Crystal & System & Theory & Remark & Shortest bond from adsorbate Ru to surface Ru [Å] & Shortest bond from adsorbate C to surface Ru [Å] & Longest C-C bond length within the adsorbate [Å] & Longest Ru-C bond length within the adsorbate [Å] & Ru-H bond length within the adsorbate [Å] & C-H bond length within the adsorbate [Å] \\
\hline
Ru(EtCp)2 adsorbed on Ru(10-15) precovered with 5.9 CO per nm² & 1.69 nm² cell & rev-vdW-DF2 & an adsorbate's ring lies on the surface, and has nearly left its metal & 2.54 & 2.08 & 1.54 & 2.32 & 1.82 & 1.17 \\